DFT results

| Compound | Symmetry | Case | Method | Remark | Hall carrier density at 295 K from the absolute value of the average Hall coefficient [×10²² cm⁻³] | Hall mobility μH at 295 K per nanometer of mean free path [cm2/V·s] |
|---|---|---|---|---|---|---|
| Heusler CuAuZn2 | Fm-3m | r2SCAN structure | r²SCAN + Boltzmann transport with a constant mean free path | this method missed its lab check; the lattice has imaginary phonons at 295 K in one or more functionals | 12.5 | 0.619 |
| hexagonal close-packed Sr | - | r2SCAN-relaxed structure | PBEsol + Boltzmann transport with a constant mean free path | the same calculation in r2SCAN missed its lab check | 0.430 | 4.88 |